DFT results

FeSi2 [No. 123] (ε_[001] = +1%, uniaxial) was studied in HSE06, where its density of states within about 0.2 eV of the Fermi level equals 0.307 states/eV per atom, its mean Fermi velocity equals 3.051 10⁵ m/s, its energy relative to the unstrained cell equals 1.699 meV/atom and its uniaxial stress, positive in tension equals 4.749 GPa.
Cu [Fm-3m] (+5.4% shear strain between [001] and [110]) was studied in vdW-DF2, where its density of states within about 0.2 eV of the Fermi level equals 0.294 states/eV per atom, its mean Fermi velocity equals 11.59 10⁵ m/s, its Drude plasma energy (mean over directions) equals 9.022 eV, its resistivity times mean free path, ρλ (mean over directions) equals 7.096 10⁻¹⁶ Ω m² and its shear stress equals 3.828 GPa. In experiments on unstrained Cu (Fm-3m), the plasma energy is 9 eV (approximate, Drude plasma energy).
YAuTe2 [No. 160] was studied in r²SCAN+rVV10, where its density of states within about 0.2 eV of the Fermi level equals 0.463 states/eV per atom and its mean Fermi velocity equals 1.466 10⁵ m/s.
In3AgLa2 [No. 156] was studied in HSE06, where its density of states within about 0.2 eV of the Fermi level equals 0.136 states/eV per atom, its shear modulus (Hill average) equals 38.48 GPa, its Young's modulus (Hill average) equals 94.38 GPa, its elastic constant C11 equals 114.9 GPa, its elastic constant C12 equals 44.81 GPa and its elastic constant C13 equals 32.54 GPa.
Within SG4, Zn4LaBa [No. 191] is found to have a density of states within about 0.2 eV of the Fermi level of 0.873 states/eV per atom.
Within HSE12s, MgLaPtAu [R3m] is found to have a density of states within about 0.2 eV of the Fermi level of 0.357 states/eV per atom and a mean Fermi velocity of 7.116 10⁵ m/s.
Within PBEsol, Nb2Si [No. 140] is found to have a density of states within about 0.2 eV of the Fermi level of 0.694 states/eV per atom, a Drude plasma energy (mean over directions) of 3.286 eV, a Drude plasma energy (in the basal plane) of 2.862 eV, a Drude plasma energy (along c) of 4.002 eV, a resistivity times mean free path, ρλ (mean over directions) of 17.92 10⁻¹⁶ Ω m² and a resistivity times mean free path, ρλ (in the basal plane) of 21.11 10⁻¹⁶ Ω m².
Pt2Te2SeS [No. 6] was studied in AM05, where its density of states within about 0.2 eV of the Fermi level equals 0.326 states/eV per atom.